DFT (LDA) run on ordered Sc0.25Al0.75N (Pm-3m) finished: energy of mixing from ScN and AlN in the Fm-3m structure = 157.4 meV/atom
r²SCANh run on ScAlN2 (P4/mmm) (remark: doubtful: it includes the strain energy of another functional's geometry) finished: energy of mixing from ScN and AlN in the Fm-3m structure = 223.2 meV/atom
revTPSS run on Sc3AlN4 (Pm-3m) (remark: doubtful: it includes the strain energy of another functional's geometry) finished: energy of mixing from ScN and AlN in the Fm-3m structure = 136.9 meV/atom